Calculated properties

| Crystal | System | Theory | Remark | Result |
|---|---|---|---|---|
| Rh2 cluster on Cu(111) | most stable structure located, not reacted with the substrate | r2SCAN+rVV10 | this method missed its lab check | binding energy per atom against isolated adatoms (positive if bound) 0.56 eV; energy to detach one atom as an isolated adatom 1.11 eV; energy per atom relative to the bulk metal 1.76 eV; binding energy per atom against free atoms (positive if bound) 4.02 eV |
| gaseous FeCp(CO)2⁻ | singlet, anion of: dicarbonyl(cyclopentadienyl)iron | ωB97X-D3(BJ) | - | shortest Fe-C distance (center to ligand) 1.722 Å; longest Fe-C distance (center to ligand) 2.109 Å; C-Fe-C angle 90 degrees; C-Fe-Cp angle 135 degrees |
| gas-phase dissociation GaMe(NiPr2)⁺ → Ga(NiPr2)⁺ + CH3 | - | ωB97M-V//ωB97X-D3(BJ) | not checked against measurements | dissociation energy at 0 K 2.68 eV |
| Si4O5N2/Si(001) interface | interstitial H (charge +1; 1.7 Å into the amorphous Si4O5N2 from the interface; nearest its centre are H at 0.0 Å, N at 1.0 Å and O at 2.0 Å) in a stack | PBEsol on HSE06 geometries | atoms' shifts narrowly missed their lab check; one small model of the interface | initial-state N 1s binding-energy shift caused by the defect (one atom 1.0 Å from the defect's centre) 2.52 eV; initial-state O 1s binding-energy shift caused by the defect (one atom 2.0 Å from the defect's centre) 0.76 eV; initial-state Si 2p binding-energy shift caused by the defect (mean over 3 atoms 2.3 Å from the defect's centre) 1.12 eV; initial-state O 1s binding-energy shift caused by the defect (one atom 2.5 Å from the defect's centre) 0.55 eV; initial-state N 1s binding-energy shift caused by the defect (one atom 2.6 Å from the defect's centre) 0.86 eV; initial-state O 1s binding-energy shift caused by the defect (one atom 2.7 Å from the defect's centre) 0.79 eV |
| gas-phase negative ion formation via e⁻ + ScCl2I → ScCl2 + I⁻ | - | CCSD(T)//ωB97X-D3(BJ) | not checked against measurements | thermochemical threshold energy at 0 K 0.99 eV |
| Ni_5 cluster on the clean ZrN(100) surface | most stable structure located, not reacted with the substrate | r2SCAN+rVV10 | this method missed its lab check | binding energy per atom against isolated adatoms (positive if bound) 0.67 eV; energy to detach one atom as an isolated adatom 1.18 eV; energy per atom relative to the bulk metal 0.86 eV; binding energy per atom against free atoms (positive if bound) 3.99 eV; energy to split into adsorbed clusters of 3 and 2 atoms 1.31 eV |
| a-InGaZnO4 at a low density of 4.75 g/cm³ | O atom (bonded to 2 In and 1 Ga at 1.82 to 2.15 Å), defect-free, melt-quenched sample 4 | r2SCAN with semicore states | such values missed their lab check; a learned potential made the glass | quadrupole coupling C_Q of ¹⁷O 4.94 MHz |
| C–H bond scission in adsorbed ethylcyclopentadienyl to give cyclo[C(CHCH3)CHCHCHCH]* + H* on Ir(111) | - | harmonic transition-state theory on optB88-vdW//rev-vdW-DF2 | the same calculation in rev-vdW-DF2 missed its lab check on barriers | log10 of the forward rate constant in s⁻¹ (200 °C) 8.7; log10 of the forward rate constant in s⁻¹ (300 °C) 9.5; log10 of the forward rate constant in s⁻¹ (400 °C) 10.0; log10 of the backward rate constant in s⁻¹ (300 °C, per site at unit coverages) 4.4 |